Computed values

| compound | symmetry | system | functional | component of the lattice thermal conductivity tensor along c at 300 K (DFT-HSE06, BTE) [W/(m·K)] |
|---|---|---|---|---|
| Be1 Co2 S4 | Fd-3m, #227 | temperature: 300 | HSE06 | 53.32 |
| Al1 O4 V1 | C2/m, #12 | temperature: 300 | HSE06 | 9.90 |